Compound & System & Method & Remark & Result \\
\hline
Pt(MeCp)Me3 adsorbed on bare amorphous InGaZnO4 & non-dissociative adsorption, θ = 0.86 nm⁻² & r2SCAN+rVV10 & one small patch, and a learned potential made the glass & surface deformation energy 0.24 eV; E$_{def}$(adsorbate) 0.12 eV; adsorbate-surface interaction energy E$_{int}$ at the adsorbed geometry -1.91 eV; nonlocal vdW term of the adsorption energy -0.53 eV \\
H-terminated Si$_{0.5}$Ge$_{0.5}$(001)-(2×1) apart from the reaction site, pseudomorphically strained to Si (−2.0%) & reaction Cl* + H* → HCl(g) (recombinative desorption) at the two atoms of one dimer (Ge-Cl and Ge-H), surface supercell of 2.36 nm² & rev-vdW-DF2//r2SCAN+rVV10 & not checked against measurements; one random arrangement of the alloy & energy change of reaction, final state = separated products 1.72 eV; reaction energy, final state = products on the surface before desorption 1.48 eV; E$_{des}$ (product) 0.24 eV \\
Mo_W substitutional defect in amorphous W$_{36}$Si$_{14}$N$_{50}$ & averaged over sites & DFT-r2SCAN & not checked against measurements; a learned potential made the glass; some hops don't start from their lowest state; sites were chosen for an easy hop of the host's atom & dopant–vacancy pair binding energy, adjacent W vacancy, positive if attractive -0.14 eV; vacancy-mediated migration barrier into an adjacent W vacancy 1.21 eV; activation energy offset from tungsten self-diffusion by vacancy hopping (migration energy difference minus vacancy binding energy) -0.12 eV \\
gaseous BH2(iPr) & name: isopropylborane & ωB97M-V//ωB97X-D3(BJ) & - & C 2p contribution to the orbital from which the electron is removed in vertical ionisation 48 %; H 1s contribution to the orbital from which the electron is removed in vertical ionisation 30 %; B 2p contribution to the orbital from which the electron is removed in vertical ionisation 17 %; RMS radius of the orbital vacated by vertical ionization 1.7 Å \\